Calculated properties

YSc2Hf3CN5 [Cm] was studied in PBEsol, where its DOS within ~0.4 eV of E_F equals 0.183 states/eV per atom and its mixing energy relative to YSc2Hf3N6 and YSc2Hf3C6 in the C2/m structure equals -56.11 meV per atom. Mo5Al3 [I4/mcm] was studied in EAM (force field), where its lowest ω_opt(Γ) (< 0 if imaginary) equals 106.0 1/cm.